Simulation summary

gaseous GaH2(OtBu), name: (tert-butoxo)dihydridogallium by binary-encounter-Bethe (BEB) theory on G0W0 levels//ωB97X-D3(BJ) (remark: not checked against measurements) => total electron ionization cross section at 100 eV 16.8 Å², total electron ionization cross section at 200 eV 13.7 Å², total electron ionization cross section at 500 eV 8.30 Å², total electron ionization cross section at 1000 eV 5.15 Å²
gaseous IrF2Cl, name: chlorodifluoroiridium by binary-encounter-Bethe (BEB) theory on G0W0 levels//ωB97X-D3(BJ) (remark: not checked against measurements) => total electron ionization cross section at 100 eV 11.2 Å², total electron ionization cross section at 200 eV 9.47 Å², total electron ionization cross section at 500 eV 5.89 Å², total electron ionization cross section at 1000 eV 3.65 Å²
gaseous CS, name: carbon monosulfide by binary-encounter-Bethe (BEB) theory on G0W0 levels//ωB97X-D3(BJ) (remark: not checked against measurements) => total electron ionization cross section at 100 eV 4.84 Å², total electron ionization cross section at 200 eV 3.73 Å², total electron ionization cross section at 500 eV 2.14 Å², total electron ionization cross section at 1000 eV 1.28 Å²
gaseous YCl3(OH2), name: aquatrichloroyttrium by binary-encounter-Bethe (BEB) theory on G0W0 levels//ωB97X-D3(BJ) (remark: not checked against measurements) => total electron ionization cross section at 100 eV 16.6 Å², total electron ionization cross section at 200 eV 12.9 Å², total electron ionization cross section at 500 eV 7.44 Å², total electron ionization cross section at 1000 eV 4.48 Å²
gaseous SbOCl3, name: trichlorooxoantimony by binary-encounter-Bethe (BEB) theory on G0W0 levels//ωB97X-D3(BJ) (remark: not checked against measurements) => total electron ionization cross section at 100 eV 14.4 Å², total electron ionization cross section at 200 eV 11.3 Å², total electron ionization cross section at 500 eV 6.52 Å², total electron ionization cross section at 1000 eV 3.93 Å²
gaseous YCl2(OiPr), name: dichloro(isopropoxo)yttrium by binary-encounter-Bethe (BEB) theory on G0W0 levels//ωB97X-D3(BJ) (remark: not checked against measurements) => total electron ionization cross section at 100 eV 21.0 Å², total electron ionization cross section at 200 eV 16.6 Å², total electron ionization cross section at 500 eV 9.65 Å², total electron ionization cross section at 1000 eV 5.83 Å²